Task: estimate the DFT (PBEsol) result for LuYO3 (space group P3m1) (+1% uniaxial strain along [11-20], other dimensions held) (remark: doubtful).
Answer: maximum first-shell bond length around lutetium 2.214 angstrom

Task: estimate the DFT (PBE) result for LuScSi₂O₇ (space group C2) (uniaxial strain ε = -2.25% along [100]).
Answer: maximum first-shell bond length around lutetium 2.290 angstrom and average transverse strain 0.752 %

Q: What does r2SCAN meta-GGA give for LuScTa₂O₈ (space group Cm) (uniaxial strain ε = -2% along [100])?
A: The maximum first-shell bond length around lutetium is 2.416 angstrom and the average transverse strain is 0.588 %.

Task: estimate the DFT (PBE) result for La2YLuO6 (space group Pm) (+1.6% biaxial strain in the (100) plane).
Answer: maximum first-shell bond length around lutetium 2.712 angstrom and strain perpendicular to the (100) plane -1.686 %

Task: estimate the DFT (PBE) result for M-type lutetium orthotantalate (-1.5% (010) biaxial strain).
Answer: maximum first-shell bond length around lutetium 2.436 angstrom and strain perpendicular to the (010) plane 1.176 %

Q: What does DFT (PBEsol) give for LuAlO₃ (lutetium orthoaluminate) (space group R3c) (+1.6% (0001) biaxial strain) (remark: doubtful)?
A: The maximum first-shell bond length around lutetium is 2.427 angstrom.

Task: estimate the DFT (PBEsol) result for LuScTaNbO₈ (space group P2) (+1.5% (010) biaxial strain).
Answer: maximum first-shell bond length around lutetium 2.288 angstrom and strain perpendicular to the (010) plane -1.424 %

Task: estimate the PBE+D3(BJ) result for LuLaTe6 (space group Amm2) (-1.2% uniaxial strain along [100]).
Answer: maximum first-shell bond length around lutetium 3.269 angstrom and average transverse strain 0.444 %

Q: What does DFT (PBEsol) give for LuVHg (space group Fmm2) (-3% biaxial strain in the (010) plane)?
A: The maximum first-shell bond length around lutetium is 3.491 angstrom and the strain perpendicular to the (010) plane is 1.478 %.

Q: What does DFT (PBEsol) give for LaLuO3 (space group Pnma) (+1% uniaxial strain along [001])?
A: The maximum first-shell bond length around lutetium is 2.220 angstrom.

Task: estimate the DFT (PBEsol) result for Lu₂RhCoC₂ (space group Pmmm).
Answer: maximum first-shell bond length around lutetium 2.457 angstrom